At the BLYP level, CrBO4 (I-4) shows a magnetic moment of 0.17 μB/atom.
According to PBEsol, CeCo2Al3 (P6/mmm) has a magnetic moment of 0.09 μB/atom.
At the r²SCAN level, SrCaFeN2 (C2/m) shows a magnetic moment of 0.00 μB/atom.
At the PBEsol level, RaCrS2 (P4/nmm) (+4.5% biaxial strain in the (001) plane, other dimensions held) shows a magnetic moment of 1.00 μB/atom.
At the r²SCAN level, Co5Ni (Cmmm) shows a magnetic moment of 1.68 μB/atom.
At the r²SCAN level, ZrRuCo4 (F-43m) (+1% biaxial strain in the (001) plane) shows a magnetic moment of 1.25 μB/atom.
At the PBEsol level, FeNO4 (C2) shows a magnetic moment of 0.00 μB/atom.
At the LDA level, Mn2RuAuSb2 (P-4m2) shows a magnetic moment of 1.17 μB/atom.
According to PBEsol, Fe4ZnGa3 (R-3m) (-2.4% uniaxial strain along [1-100], other dimensions held) has a magnetic moment of 0.49 μB/atom.
According to r²SCAN, NiVO4 (P2/c) (at 4.5 GPa) has a magnetic moment of 0.17 μB/atom.
At the AM05 level, CsRbIrCl4Br2 (I-4m2) shows a magnetic moment of 0.11 μB/atom.
At the PBEsol level, Cd3Dy (I4/mmm) shows a magnetic moment of 0.00 μB/atom.
According to PBEsol, GdYP2 (R-3m) (+2.4% biaxial strain in the (0001) plane) has a magnetic moment of 1.74 μB/atom.
According to AM05, BaRhSO6 (P312) (+1.5% shear strain between [0001] and [11-20]) has a magnetic moment of 0.01 μB/atom.
At the mTASK level, MnNi3 (Pmmn) shows a magnetic moment of 1.48 μB/atom. In the lab, MnNi3 (Cu3Au type, Pm-3m) shows a saturation moment per atom of 1.1 μB (0 K, ordered).
According to HSE06, VAg4 (C2/m) has a magnetic moment of 0.00 μB/atom.
According to revTPSS, cubic SrVO3 (remark: doubtful: the k-mesh, or the interpolation on it, may be too coarse) has a magnetic moment of 0.07 μB/atom.
According to vdW-DF2, HfNi7 (P-6m2) (+2.4% shear strain between [1-100] and [0001]) has a magnetic moment of 0.09 μB/atom.
At the PBEsol level, Na2MoF6 (P-31m) (-0.75% biaxial strain in the (10-10) plane) shows a magnetic moment of 0.22 μB/atom.
According to r²SCAN, Cr2TiVN4 (Cm) (on the lattice of Cr2TiNbN4) has a magnetic moment of 0.16 μB/atom.
According to PBEsol+SOC, Ti2Co3Al (P4/mmm) has a magnetic moment of 0.31 μB/atom.
At the PBEsol level, WCo12 (Im-3) shows a magnetic moment of 1.26 μB/atom.
At the r2SCAN+rVV10 level, Sr2Co2In (Immm) (spins ferromagnetic) shows a magnetic moment of 0.66 μB/atom.
At the LDA level, FeCo4Ni2Pd (Pm) shows a magnetic moment of 1.36 μB/atom.
According to r2SCAN+SOC, NpS2 (P4/nmm) has a magnetic moment of 1.17 μB/atom.
According to PBEsol+SOC, Fe2Ga2S5 (P-3m1) (remark: not the ground state) has a magnetic moment of 0.82 μB/atom.
According to PBEsol, Nb3WFe2 (P4/mmm) (spins ferromagnetic) has a magnetic moment of 0.26 μB/atom.
According to HSE06, Pu2O3 (P-3m1) has a magnetic moment of 2.00 μB/atom.
At the r²SCAN level, BiVF6 (Fm-3m) shows a magnetic moment of 0.25 μB/atom.
According to HSE06, ScTiCu (Cmmm) (remark: doubtful) has a magnetic moment of 0.30 μB/atom.
At the r2SCAN+rVV10 level, CoAu5 (P4/mmm) (+0.75% biaxial strain in the (001) plane) shows a magnetic moment of 0.34 μB/atom.
According to r²SCAN, FeZr2Ga2 (P4/mbm) (on the lattice of FeTi2Ga2) has a magnetic moment of 0.25 μB/atom.